Computed values

## baddeleyite (zirconium dioxide), Nb$_{\mathrm{Zr}}$, charge 0, spin 1/2, about C1 symmetry, nucleus: Nb with 7 O at 2.00 to 2.27 Å, part of the defect and with the most spin
r2SCAN on HSE06 geometries results
remark: transition-metal guests' couplings missed their lab check; the orbital term is left out, and may be large; in a test radical the isotropic part was over 25% off the all-electron value
axial part (A∥ − A$_{iso}$)/2 of the niobium-93 hyperfine tensor: 100 MHz

## baddeleyite-type hafnia, nearest-neighbor Nb$_{\mathrm{Hf}}$–Zr$_{\mathrm{Hf}}$ pair, charge 0, spin 1/2, about C1 symmetry, nucleus: Nb with 7 O at 2.00 to 2.26 Å, part of the defect and with the most spin
DD-PBE0 on HSE06 geometries results
remark: transition-metal guests' couplings missed their lab check; the orbital term is left out, and may be large
axial part (A∥ − A$_{iso}$)/2 of the niobium-93 hyperfine tensor: 108 MHz